Calculated properties

[DFT-HSE06] wurtzite AlN [P6₃mc], Zr incorporated on the Al sublattice paired with Be incorporated on the Al sublattice, charge +1, spin 1/2, about C1 symmetry, nucleus: Al with 4 N at 1.87 to 1.89 Å, 1.88 Å from the atom with the most spin (remark: the isotropic part lacks core polarization): smallest-magnitude principal value of the ²⁷Al hyperfine tensor = -25.6 MHz, ²⁷Al principal hyperfine constant Aii (middle in magnitude) = -28.7 MHz, largest-magnitude principal component of A(²⁷Al) = -29.4 MHz